Crystal	Space group	Case	Method	Remark	γ_surf [J/m^2]
Re2Hf(10-10) surface	P63/mmc, no. 194	9.0 Å film	DFT-r2SCAN	doubtful: it includes the strain energy of another functional's geometry	3.08
rock-salt ScBi	Fm-3m	(001) surface, 12.0 Å film	SevenNet-0 (machine-learned potential)	-	0.47